Simulation summary

| Crystal | Space group | Method | ε_∞ |
|---|---|---|---|
| K2Cd6Te7 | P4_2nm, #102 | r2SCAN | 6.39 |